DFT results

[GGA-PBEsol] Nb4Sr3Ba2O15 (space group P3m1): direction-averaged hole mass mh (harmonic mean) = 1.425 mₑ
[vdW-DF3-opt1] Rb3CsOBr2 (space group Immm) (remark: doubtful: the gap is so narrow that the bands may be inverted): direction-averaged hole mass mh (harmonic mean) = 0.868 mₑ
[r²SCAN] CdZnSr4O6 (space group C2/m) (remark: doubtful): direction-averaged hole mass mh (harmonic mean) = 1.652 mₑ
[GGA-PBEsol] Zn3CdSeS2Te (space group Imm2): direction-averaged hole mass mh (harmonic mean) = 0.250 mₑ, energy of mixing ΔE_mix (reference states: CdZn3Se3Te and CdZn3S3Te, both in space group Imm2) = 0.512 meV atom⁻¹
[r²SCAN] Al2Ga5InP2As6 (space group Fmm2): direction-averaged hole mass mh (harmonic mean) = 0.183 mₑ, energy of mixing ΔE_mix (reference states: In3AlPAs3 and Ga3AlPAs3, both in space group Pmm2) = 8.629 meV atom⁻¹
[rVV10] H2P2ZrO6 (space group P-3), sheet, 1 layer: direction-averaged hole mass mh (harmonic mean) = 6.080 mₑ
[GGA-PBEsol] CdCuCsS2 (space group Cmme) (remark: doubtful): direction-averaged hole mass mh (harmonic mean) = 1.260 mₑ
[TM] AlB4N4P (space group Cm) (remark: doubtful): direction-averaged hole mass mh (harmonic mean) = 0.342 mₑ
[r²SCAN] InTlK4Cl6 (space group C2/m) (remark: doubtful): direction-averaged hole mass mh (harmonic mean) = 1.185 mₑ
[mTASK] Bi2Cs2O5 (space group P1) (remark: doubtful): direction-averaged hole mass mh (harmonic mean) = 1.282 mₑ
[r2SCAN+D3(BJ)] Sn4HfS9Se (space group Cm), nanosheet, 2 layers: direction-averaged hole mass mh (harmonic mean) = 0.314 mₑ
[GGA-PBEsol] AlGaAg2O4 (space group I-4) (remark: doubtful: the gap is so narrow that the bands may be inverted): direction-averaged hole mass mh (harmonic mean) = 2.516 mₑ
[r2SCAN-L] Ag2BaSiS2Te2 (space group C2): direction-averaged hole mass mh (harmonic mean) = 0.507 mₑ
[GGA-PBEsol] CdCs2GeO4 (space group I-4) (remark: doubtful): direction-averaged hole mass mh (harmonic mean) = 2.731 mₑ
[WC] Al2InAsSb2 (space group Imm2): direction-averaged hole mass mh (harmonic mean) = 0.122 mₑ, polycrystalline shear modulus in the Voigt-Reuss-Hill approximation = 28.56 GPa, E_Hill = 72.94 GPa, ν (Hill average) = 0.277, empirical Vickers hardness estimate = 4.312 GPa
[r²SCAN] ZrHfSn2S6 (space group Pmc2_1): direction-averaged hole mass mh (harmonic mean) = 0.682 mₑ, energy of mixing ΔE_mix (reference states: SnZrS3 and SnHfS3, both in space group Pnma) = 0.299 meV atom⁻¹